First-principles data

compound  system  theory  remark  solution energy (relative to the free gas, negative if bound) [eV]
BPSG oxide with atomic ratios B/Si = 3/14 and P/Si = 2/14 (simulation cell Si$_{28}$B$_{6}$P$_{4}$O$_{75}$)  one CH4 molecule, site of lowest insertion energy in one supercell, nearest atom of the unperturbed glass 3.03 Å from its center, tightest contact H–O 2.47 Å  rev-vdW-DF2 on r²SCAN+rVV10 geometries  not checked against measurements; the glass is a bond-switching model  -0.25